We ran DFT-LDA on orthorhombic As1 Ga1 In1 P1 (Pmm2, No. 25) and found that its E_f is -0.27 eV per atom.

When tetragonal ordered Sn0.25Si0.75 (P-4m2, No. 115) is calculated with AM05, the cell volume per atom is 23.6 Å^3/atom.

We ran DFT (PBE) on monoclinic ordered In0.375Ga0.625Sb (Pm, No. 6) (-0.5% uniaxial strain along [001]) and found that its longest center-to-vertex distance in the Ga coordination polyhedron is 2.760 Å and its average transverse strain is 0.115 %.

We ran rigid-ion Morse (force field) on ZnO (zinc oxide) (+1.5% biaxial strain in the (0001) plane) and found that its total energy per atom referenced to zero strain is 2.827 meV per atom and its avg. in-plane stress (+ = tension) is 2.496 GPa.

When an isolated sheet of F1 H3 O1 is calculated with hybrid DFT (HSE06), the theoretical E_g^dir is 9.001 eV.

When cubic ordered PbSe0.25S0.75 (Pm-3m, No. 221) (+2.4% biaxial strain in the (001) plane, other dimensions held) is calculated with DFT (PBE), the avg. NN distance r_NN is 3.032 Å, the smallest first-neighbour distance of selenium is 3.032 Å and the longest center-to-vertex distance in the Se coordination polyhedron is 3.105 Å.

We ran DFT-LDA on orthorhombic SrSnO3 (strontium stannate) (Imma, No. 74) (remark: doubtful: it includes the strain energy of another functional's geometry) and found that its energy relative to the Pm-3m phase is -47.94 meV per atom.

We ran hybrid DFT (HSE06) on trigonal Cd1 Mg1 S1 Se1 (P3m1, No. 156) (on the lattice of MgZnSSe) and found that its theoretical E_g^dir is 2.635 eV.

We ran HSE06@PBE on tetragonal Nb2O5 (niobium pentoxide) (I4/mmm, No. 139) and found that its theoretical E_g^dir is 2.890 eV. Experiment gives Nb2O5 (orthorhombic, Pbam) a band gap of 3.5 eV.

We ran WC on monoclinic B3 Co1 Ni2 (C2/m, No. 12) and found that its theoretical band gap is 0.00 eV.

When NiAuIn2 (P2/m) (+0.75% biaxial strain in the (100) plane) is calculated with PET-OMat-S (machine-learned potential), the cell volume per atom is 20.5 Å^3/atom.

We ran DFT-LDA on hexagonal ordered Sn1.5Ge1.5N4 (P-6, No. 174) and found that its average electron effective mass is 0.16 mₑ.